Calculated properties

SiO2 on Si0.75Ge0.25(110) with the in-plane lattice parameter of the Si0.75Ge0.25 fixed to that of Si, Si dangling bond (backed by three Si, a centre of the Pb family) with added SH near the interface, at a depth of 0.8 Å in the Si0.75Ge0.25 from interface 2 by HSE (remark: one site in one model) => total spin magnetization in charge state 0 0.00 μB
O vacancy with added S near the amorphous SiO2/amorphous InGaZnO4 interface, d_int = 5.6 Å (in a-SiO2, from interface #1) by HSE (remark: one site in one model) => total spin magnetization in charge state 0 0.00 μB, shortest bond length of the S atom, to Si, charge state 0 2.079 Å, net atomic charge on the S atom from IAO population analysis, charge state 0 -0.44 e
V_Si + 2 H near the Si4O5N2/Si(001) interface, located in Si, interface 1 at a distance of 1.0 Å by HSE (remark: one site in one model) => total spin magnetization in charge state -1 1 μB, largest Hirshfeld atomic magnetic moment, on Si, in charge state -1 0.43 μB
Sn substituting for In, with F added, near the a-HfO2/a-In2O3 interface, d_int = 3.0 Å (in a-In2O3, from interface #1) by HSE (remark: one site in one model) => total spin magnetization in charge state +2 0.00 μB
a Si vacancy near the interface of SiO2 on 4H-SiC(1-100), 3.7 Å into the 4H-SiC from interface 1, at a site bonded to 4 C by HSE (remark: one site in one model) => total spin magnetization in charge state -4 0.00 μB, shortest C-C distance across the vacancy in charge state -4 3.38 Å
an O vacancy with added H near the interface of Al2O3 on GaN(0001), 1.1 Å into the amorphous Al2O3 from interface 2, the N face, (000-1), of GaN against Al2O3 by HSE (remark: one site in one model; the passivant doesn't stay bonded at the defect; the defect moves or rebonds away from this site; its depth differs with its charge) => total spin magnetization in charge state +3 0.00 μB, shortest bond length of the H atom, to O, charge state +3 0.990 Å, net atomic charge on the H atom from IAO population analysis, charge state +3 0.40 e
O vacancy with 2 added F atoms near the amorphous HfO2/amorphous InGaZnO4 interface, d_int = 2.0 Å (in a-InGaZnO4, from interface #2) by HSE (remark: one site in one model; the defect moves or rebonds away from this site) => total spin magnetization in charge state +2 0.00 μB
near-interface Ga dangling bond (N3 backbonds) + SH, SiO2 on polar GaN, interface 1 (SiO2 on Ga-polar GaN(0001)), 0.6 Å into the GaN by HSE (remark: one site in one model; the passivant also bonds to other atoms; its depth differs with its charge) => total spin magnetization in charge state +2 0.00 μB
one N atom on suspended single-layer hexagonal BN containing a one-ring (six-atom) vacancy with 6 edge atoms each passivated by a single H, at its most stable site by rev-vdW-DF2 on r²SCAN+rVV10 geometries (remark: a lower state that displaces an atom of the sheet isn't counted) => M_tot (spin) 1 μB
additional Ir atom dissolved in a-SiC:H (42% H), for q = -1, averaged over cells with only the lowest-energy site of each counted by r²SCAN (remark: the glass is a bond-switching model) => total spin moment of the cell 0.0 μB
hydrogen at an interstitial site near the junction of orthorhombic-phase Hf0.5Zr0.5O2(100) and amorphous SiO2, 2.3 Å into orthorhombic Hf0.5Zr0.5O2 from interface 1, bonded to 1 O in charge state +1 and to 1 Si in charge state -1 by HSE (remark: one site in one model; its depth differs with its charge) => total spin magnetization in charge state +1 0.00 μB, shortest bond length of the H atom, to O, charge state +1 0.972 Å, net atomic charge on the H atom from IAO population analysis, charge state +1 0.39 e
V_O–2H complex near the interface of m-HfO2(001) on a-SiO2, within monoclinic HfO2, 5.9 Å away from interface no. 1 by HSE (remark: one site in one model; the passivant doesn't stay bonded at the defect) => total spin magnetization in charge state +3 1 μB, largest Hirshfeld atomic magnetic moment, on Hf, in charge state +3 0.31 μB
substitutional In on the Al site near the amorphous Al2O3/bixbyite In2O3(001) interface, a-Al2O3 side, 1.4 Å from interface 1, site with 4 O nearest neighbors by HSE (remark: one site in one model) => total spin magnetization in charge state 0 0.00 μB, shortest bond length of the In atom, to O, charge state 0 1.998 Å, net atomic charge on the In atom from IAO population analysis, charge state 0 1.27 e
O vacancy with added S near the amorphous Al2O3/amorphous InGaZnO4 interface, d_int = 0.7 Å (in a-InGaZnO4, from interface #2) by HSE (remark: one site in one model; the passivant doesn't stay bonded at the defect; its depth differs with its charge) => total spin magnetization in charge state +5 1 μB, shortest bond length of the S atom, to O, charge state +5 1.495 Å, net atomic charge on the S atom from IAO population analysis, charge state +5 1.26 e, largest Hirshfeld atomic magnetic moment, on S, in charge state +5 0.50 μB
interstitial hydrogen near the interface between GeO2 and Ge(110), amorphous GeO2 layer, 1.3 Å away from interface 2, bonded to 1 oxygen atom(s) when the charge is +1 and 1 when it is -1 by HSE (remark: one site in one model; its rebonding leaves an atom further out short of a bond; the H stays a proton, with its electrons on the stack's own atoms) => total spin magnetization in charge state 0 1 μB, shortest bond length of the H atom, to O, charge state 0 0.965 Å, net atomic charge on the H atom from IAO population analysis, charge state 0 0.40 e, largest Hirshfeld atomic magnetic moment, on Ge, in charge state 0 0.47 μB
V_O defect in the interface region of HfO2 on GaN(0001), 1.5 Å deep in a-HfO2 on N-face GaN (000-1), interface 2, 3 Hf neighbours by HSE (remark: one site in one model; the defect moves or rebonds away from this site) => total spin magnetization in charge state +2 0.00 μB, shortest Hf-Hf distance across the vacancy in charge state +2 2.95 Å
one Br atom on free-standing graphene with a divacancy whose 4 rim atoms are replaced by N, at the transition state for passing through by HSE06-D3(BJ) on r²SCAN+rVV10 geometries (remark: the spin state depends on the k-mesh) => M_tot (spin) 1 μB
As-for-Si substitution at the (Si2O)≡Si• dangling-bond site near HfO2 on Si(001), interface 2 (lower Si(001) face in contact with HfO2), 0.6 Å into the Si by HSE (remark: one site in one model) => total spin magnetization in charge state 0 0.00 μB, shortest bond length of the As atom, to O, charge state 0 1.795 Å, net atomic charge on the As atom from IAO population analysis, charge state 0 0.38 e
V_O+H near the a-Al2O3/ZnO(11-20) interface, d_int = 0.5 Å (in a-Al2O3, from interface #1) by HSE (remark: one site in one model) => total spin magnetization in charge state +1 0.00 μB, shortest bond length of the H atom, to Al, charge state +1 1.686 Å, net atomic charge on the H atom from IAO population analysis, charge state +1 -0.30 e
OH on S's site in free-standing monolayer SnS (puckered) by HSE (remark: such sites, shapes and spins missed their lab check) => total magnetic moment (spin only) in charge state +1 0.0 μB, total magnetic moment (spin only) in charge state 0 1 μB, total magnetic moment (spin only) in charge state -1 0.0 μB, total magnetic moment (spin only) in charge state -2 1 μB
single Ge vacancy in the near-interface region of HfO2 on (001)-oriented Ge, 0.5 Å into the Ge from interface 1, the upper (001) face of Ge against HfO2, at a site bonded to 2 Ge + 2 O by HSE (remark: one site in one model) => total spin magnetization in charge state -2 0.00 μB, minimum cross-vacancy O-Ge distance, q = -2 1.80 Å
As vacancy near the Al2O3/In0.5Ga0.5As(001) interface with As termination, 6.8 Å from interface 1 toward the In0.5Ga0.5As bulk, top As-terminated (001) In0.5Ga0.5As/Al2O3 boundary, bonds to 2 Ga + 2 In by HSE (remark: one site in one model) => total spin magnetization in charge state 0 1 μB, shortest In-In distance across the vacancy in charge state 0 3.01 Å, largest Hirshfeld atomic magnetic moment, on Ga, in charge state 0 0.35 μB
interstitial Ga near the interface of amorphous Al2O3 on amorphous InGa3Zn2O8, 6.8 Å into the amorphous InGa3Zn2O8 from interface 1, bonded to 4 O at charge +3, bonded to 1 In + 3 O at charge +1 by HSE (remark: one site in one model) => total spin magnetization in charge state +2 1 μB, shortest bond length of the Ga atom, to O, charge state +2 1.784 Å, net atomic charge on the Ga atom from IAO population analysis, charge state +2 0.83 e, largest Hirshfeld atomic magnetic moment, on Ga, in charge state +2 0.25 μB
isolated Br atom on free-standing pristine single-layer 1H-MoS2, where it comes down on the surface by rev-vdW-DF2 on r²SCAN+rVV10 geometries => M_tot (spin) 1 μB